Calculated properties

ZnBe₂N₂ (I4/mmm) / DFT-r2SCAN / calculated Eg (direct): 3.22 eV